Simulation summary

* TaW2 intermetallic, film with its surfaces parallel to the (10-10) planes, t_film ≈ 8 Å, surface ∥ parent {211}_cubic: PBE DOS near E_F (about ±0.2 eV) 0.989 states/eV per atom